Compound & Space group & Functional & Result \\
\hline
LuCdIn2 & P4/mmm & phonons alone in PBEsol, at 300 K & electronic mean free path ℓ at T = 300 K 16.6 nm \\
BaCa(BO3)F & P-62m & r2SCAN & average volume per atom 15 Å^3/atom \\